When the Zn–Sn complex (Zn_Ga–Sn_Ga) in monoclinic IGZO [#10] (Ga and Zn ordered in rows, charge 0, atom: Sn with 5 O at 1.96 to 2.07 Å, part of the defect) is calculated with r2SCAN ΔSCF (remark: such values missed their lab check, which had only other elements), the core-level Sn 3d binding-energy shift (relative to Sn on Ga's site at charge +1) is -0.56 eV, the initial-state part of the Sn 3d shift (relative to Sn on Ga's site at charge +1) is -0.56 eV and the final-state (screening) part of the Sn 3d shift (relative to Sn on Ga's site at charge +1) is 0.00 eV.
We ran r2SCAN+rVV10 on the etch step (*N)2(*NH)Si(NH2) + H2O(g) → (*N)2(*NH)Si(OH) + NH3(g) (H2O replacing NH2) on amorphous Si3N4 substrate covered with NH2 at 4.3 per nm² and NH at 4.3 per nm² (reaction site: Si, initial bonds to N: 1.71, 1.71, 1.81 and 1.85 Å, bond broken: 1.71 Å, cell area: 1.16 nm²) (remark: one patch of a glass that a learned potential made; one site of one small amorphous model; other bonds change too; the surface is metastable, as it has a lower form) and found that its zero-point correction to the activation barrier (from the adsorbed state) is -0.08 eV and its zero-point correction to the transition-state energy (relative to the separated reactants) is 0.03 eV.
We ran HSE on Pd on Te's site in free-standing monolayer 2H-MoTe2 (remark: such sites, shapes and spins missed their lab check) and found that its net spin moment (charge +1) is 1 μB, its distance from the Pd atom to its nearest neighbour, Mo (charge +1) is 2.65 Å, its Bader charge of the Pd atom (charge +1) is -0.37 e, its net spin moment (charge 0) is 0.0 μB, its distance from the Pd atom to its nearest neighbour, Mo (charge 0) is 2.68 Å and its Bader charge of the Pd atom (charge 0) is -0.37 e.
We ran r2SCAN+rVV10 on the band of the bend of OH bonded to Si (mixed with the Si-O stretch of OH bonded to Si; motion of the slab's own bonds; one mode per cell) at the reacting site after the step O-H* + Si2Cl6 → O-Si(SiCl3)Cl2* + HCl (SiCl3 = trichlorosilyl) on OH-terminated amorphous SiO2 (4.1 OH nm⁻²) (simulation cell of 1.5 nm²) (remark: such values missed their lab check in r2SCAN+rVV10; one small patch, and a learned potential made the glass; the product may have lower forms) and found that its harmonic wavenumber is 902 cm-1.